{"formula": "trigonal CoNi2Al3", "sg": "P-3m1", "case": "substitutional Ga on the Al site (Ga_Al) (next to 2 Co and 6 Ni), 1 in 18", "xc": "PBEsol", "substitution energy [eV]": 0.50}
{"formula": "orthorhombic Ag4SeSO8", "sg": "F222", "xc": "r2SCAN", "harmonic average of the effective mass of holes over crystal directions [m_0]": 1.444, "energy of mixing ΔE_mix (reference states: Ag2SO4 and Ag2SeO4, both in space group Fddd) [meV atom⁻¹]": 2.227}
{"formula": "orthorhombic TiNbSi4", "sg": "Amm2", "case": "substitutional Ge on the Si site (Ge_Si) (site 4 of 4), 5% Ge", "xc": "PBE", "density of states N(E) averaged over approximately E_F ± 0.4 eV [states/eV per atom]": 0.399}
{"formula": "monoclinic YGaAl2N4", "sg": "C2/m", "xc": "PET-OMat-S (machine-learned potential)", "volume per atom [Å3/atom]": 10.4}
{"formula": "monoclinic YNbO4 (yttrium orthoniobate)", "sg": "P2/c", "case": "(001) slab, 5.3 Å film", "xc": "PBE", "surface energy [J/m²]": 0.74}
{"formula": "rhombohedral ScZnInO4", "sg": "R3m", "case": "substitutional Li on the Zn site (Li_Zn), 14.3% Li", "xc": "WC", "calculated largest E_g near the Fermi energy [eV]": 2.064, "calculated gap between the highest occupied and lowest unoccupied levels [eV]": 0.000}
{"formula": "trigonal MoSeTe", "sg": "P-3m1", "xc": "vdW-DF-cx", "calculated band gap E_g [eV]": 0.44}
{"formula": "orthorhombic Co2NiSi6", "sg": "Immm", "case": "(110) slab, 12.2 Å film", "xc": "LDA", "mean distance to the closest neighbouring atom [Å]": 2.272, "z_max − z_min of the slab's atomic positions [Å]": 10.51, "min. internuclear distance [Å]": 2.250}
{"formula": "brookite TiO2", "sg": "Pbca", "case": "(010) surface, 13.8 Å film", "xc": "PBE", "E_vac − E_VBM [eV]": 7.84, "experiment": "TiO2 (phase not stated): ionisation energy 7.3 eV"}
{"formula": "B19 TiAu", "sg": "Pmma", "case": "(110) slab, 4.9 Å film", "xc": "RPBE", "vacuum work function [eV]": 4.37}
{"formula": "cubic CaCd3", "sg": "Pm-3m", "case": "neutral Ca interstitial (Ca_i), 32-atom cell, Cd-rich", "xc": "PBEsol", "E_f [eV]": -0.49}
{"formula": "delafossite PtCoO2", "xc": "PET-MAD-S 1.6 (machine-learned potential)", "volume per atom [Å3/atom]": 10.2}
{"formula": "willemite-II Si3N4", "sg": "I-43d", "case": "neutral N interstitial, 28-atom cell", "xc": "r2SCAN", "calculated largest E_g near the Fermi energy [eV]": 2.236, "calculated gap between the highest occupied and lowest unoccupied levels [eV]": 0.729, "experiment": "undoped Si3N4 (amorphous): band gap 5.0 eV (approximate value)"}
{"formula": "HfZr", "sg": "P-6m2", "xc": "PBE", "unit-cell parameter a [Å]": 3.217, "c [Å]": 5.127, "density [g/cm3]": 9.748, "mean distance to the closest neighbouring atom [Å]": 3.165, "min. internuclear distance [Å]": 3.165}
{"formula": "zinc-blende aluminum monophosphide", "case": "neutral interstitial Li (Li_i), 32-atom cell, P-rich", "xc": "LAK", "E_f [eV]": 1.03}
{"formula": "RuCoPdNiSi8", "sg": "Cm", "xc": "PBE", "calculated band gap E_g [eV]": 0.00}